DFT results

sX-LDA gives the (100) surface of In2BP3 (I-4m2) (3.7 Å film) a theoretical band-gap energy of 0.85 eV.
BEEF-vdW predicts that neutral antisite As on the Rh sublattice (12-fold site) in SrRh6GeAs3 (P-6m2) (33-atom cell) has a D(E) averaged from about 0.4 eV below to about 0.4 eV above E_F of 0.478 states/eV per atom.
r²SCAN gives neutral antisite In on the Ca sublattice in Ca6InO8 (Fm-3m) (30-atom cell) a mean outward NN displacement Δr around the defect of -0.115 Å and a greatest distance moved by any host atom of 0.166 Å.
HSE predicts that the (100) surface of MgZn2SSe2 (I-4m2) (7.9 Å film) has an ionisation energy of 6.62 eV.